Computed values

We ran transition-state theory on ωB97M-V//r2SCAN+rVV10 on HfCl4 adsorbed on SiO2(101) (α-cristobalite, 4.9 Si-H/nm²) (surface cell area 1.63 nm²) (remark: not checked against measurements) and found that its log10 of the molecular desorption rate constant in s⁻¹ at 150 °C is 12.2 and its log10 of the molecular desorption rate constant in s⁻¹ at 250 °C is 13.0.